Calculated properties

O-terminated TiN(111) (1 ML of O on the sites of the next N layer, with H on one third of the O atoms), surface Ti atom (bonded to 3 O, and to 2 F and Cl of the adsorbate; 1.2 Å above the adsorbate-free surface's top heavy atom) beside reacted ClF3 (split into Cl (on Ti), 2 × F (on Ti) and HF (with H from the slab, with no bond to the surface)), surface concentration Γ = 1.08 nm⁻² by PBEsol ΔSCF on r2SCAN+rVV10 geometries (remark: its lab check passed, but had no case like this; an idealized termination; its calibration, in a metal, may not carry over; other products may be lower) => core-level Ti 2p3/2 binding energy (from the Fermi level, calibrated to one measured line) 456.53 eV
pristine (001) facet of C54-type TiSi₂, surface Ti atom (bonded to 2 H and 8 Si, and to C of the adsorbate; level with the adsorbate-free surface's top heavy atom) beside intact adsorbed Pt(MeCp)Me3, surface concentration Γ = 0.64 nm⁻² by r2SCAN ΔSCF on r2SCAN+rVV10 geometries (remark: its lab check passed, but had no case like this; the thin slab distorts; the surface is metastable, as it has a lower form; partly dissociated, with a bond stretched by over 18%; its calibration, in a metal, may not carry over; at best metastable, as a reacted form is lower) => core-level Ti 2p3/2 binding energy (from the Fermi level, calibrated to one measured line) 454.02 eV